Computed values

YIrSn in No. 62 by r2SCAN => ΔE<sub>rxn</sub> for Y(s) release 2.09 eV per Y atom